Calculated properties

| Crystal | System | Method | Remark | Result |
|---|---|---|---|---|
| SiO2 (amorphous, dried, strained exposed Si, 1.4 free OH/nm²) | reaction Ru(EtCp)2 → RuC14H17* + H* (Ru(EtCp)2 = bis(ethylcyclopentadienyl)ruthenium) at a full inhibitor layer of (dimethylamino)trimethylsilane (bound by SiMe3(NMe2) → SiC3H9* + C2H6N*; 0.7 per nm²), supercell area of 1.45 nm² | r²SCAN+rVV10 | an unconfirmed saddle; one patch of a glass that a learned potential made; the slab has a lower form | QTAIM charge of the reacting O atom at the transition state -1.56 e; QTAIM charge of the reacting Si atom at the transition state 3.28 e; QTAIM charge of the reacting C atom at the transition state -0.76 e; QTAIM charge of the reacting H atom at the transition state 0.41 e |
| amorphous HfO2 film surface with an areal OH density of 6.7/nm² | reaction O-[C5H10F3Si]* + Hf(NMe2)4 → O-Hf(NMe2)3* + [C5H10F3Si]NMe2 (Hf(NMe2)4 = tetrakis(dimethylamido)hafnium) at a full inhibitor layer of (dimethylamino)dimethyl(3,3,3-trifluoropropyl)silane (bound by SiMe2(C2H4CF3)(NMe2) + H* → SiC5H10F3* + C2H7N; 1.7 per nm²), supercell area of 1.19 nm² | r²SCAN+rVV10 | an unconfirmed saddle; one patch of a glass that a learned potential made; other bonds change too | QTAIM charge of the reacting O atom at the transition state -1.53 e; QTAIM charge of the reacting Si atom at the transition state 2.93 e; QTAIM charge of the reacting Hf atom at the transition state 2.49 e; QTAIM charge of the reacting N atom at the transition state -1.28 e |